Calculated properties

| formula | case | functional | remark | 0 K thermochemical threshold energy [eV] |
|---|---|---|---|---|
| the gas-phase ion-pair formation e⁻ + Zr(NH2)4 → Zr(NH2)3⁺ + NH2⁻ + e⁻ | - | ωB97M-V//ωB97X-D3(BJ) | not checked against measurements | 9.32 |
| gas-phase dissociative electron attachment e⁻ + P(iPr)Cl2 → P(iPr)Cl + Cl⁻ | - | CCSD(T)//ωB97X-D3(BJ) | not checked against measurements | -0.09 |
| gas-phase dissociative electron attachment e⁻ + In(tBu)2 → In(tBu)⁻ + tBu | - | ωB97M-V//ωB97X-D3(BJ) | not checked against measurements | 0.45 |
| the gas-phase dissociative electron attachment e⁻ + SiCl3(OH) → SiCl2(OH)⁻ + Cl | - | B2GP-PLYP-D3(BJ)//ωB97X-D3(BJ) | not checked against measurements | 2.23 |
| ion-pair production in the gas phase (e + In(OAc)₃ → In(OAc)₂⁺ + OAc⁻ + e) | - | r2SCAN-D4//ωB97X-D3(BJ) | not checked against measurements | 7.89 |
| gas-phase dissociative electron attachment e⁻ + SnMe(CF3) → Sn(CF3)⁻ + CH3 | - | B2GP-PLYP-D3(BJ)//ωB97X-D3(BJ) | not checked against measurements | 0.73 |
| gas-phase dissociative electron attachment e⁻ + AsCl2(NEtMe) → AsCl2 + NEtMe⁻ | - | B2GP-PLYP-D3(BJ)//ωB97X-D3(BJ) | not checked against measurements | 2.02 |
| electron-attachment-induced cleavage of vapor-phase V(SiH₃)Cl₃ into neutral V(SiH₃)Cl₂ and the atomic chlorine anion | - | PBE0-D3(BJ)//ωB97X-D3(BJ) | not checked against measurements | -0.10 |
| CH₃CHN⁻ + CH₃ channel of dissociative attachment to NiPr in the gas phase | parent molecule: isopropylnitrene | r2SCAN-D4//ωB97X-D3(BJ) | not checked against measurements | 0.23 |
| gas-phase ion-pair formation e⁻ + SnMe(NMe2)2 → Sn(NMe2)2⁺ + CH3⁻ + e⁻ | - | PBE0-D3(BJ)//ωB97X-D3(BJ) | not checked against measurements | 8.03 |
| gas-phase dissociative ionization e⁻ + TiCp(OMe)2 → TiCp(OMe) + OCH3⁺ (rearranged) + 2 e⁻ | - | ωB97M-V//ωB97X-D3(BJ) | not checked against measurements | 11.50 |
| electron-attachment-induced cleavage of vapor-phase CBr₂I into neutral CBrI and the atomic bromine anion | - | B2GP-PLYP-D3(BJ)//ωB97X-D3(BJ) | not checked against measurements | -0.78 |
| gas-phase dissociative ionization e⁻ + Ti(C5Me5)(OMe)3 → Ti(C5Me5)(OMe)2 + OCH3⁺ (rearranged) + 2 e⁻ | - | PBE0-D3(BJ)//ωB97X-D3(BJ) | not checked against measurements | 10.82 |
| electron-attachment-induced cleavage of vapor-phase MoCl₅ into neutral MoCl₄ and the atomic chlorine anion | - | CCSD(T)//ωB97X-D3(BJ) | not checked against measurements; some of this molecule's thresholds have a large triples correction | -1.67 |
| the gas-phase dissociative ionization e⁻ + CoCl2(OMe2) → CoCl(OMe2) + Cl⁺ + 2 e⁻ | - | PBE0-D3(BJ)//ωB97X-D3(BJ) | not checked against measurements | 16.84 |
| the gas-phase ion-pair formation e⁻ + RhF2(NH2) → RhF(NH2)⁺ + F⁻ + e⁻ | - | PBE0-D3(BJ)//ωB97X-D3(BJ) | not checked against measurements; a ground state's spin is unsure | 9.24 |